At the optB88-vdW level, SbPO5 (C2/c) (+1.2% shear strain between [010] and [100]) shows a hole conductivity effective mass (directional harmonic mean) of 3.563 m_0.